Computed values

SrCu2Ga [#166] was studied in PBEsol, where its magnetic moment per atom equals 0.00 μB/atom. Sr7LaTa6V2O24 [R32] was studied in r2SCAN, where its magnetic moment per atom equals 0.07 μB/atom.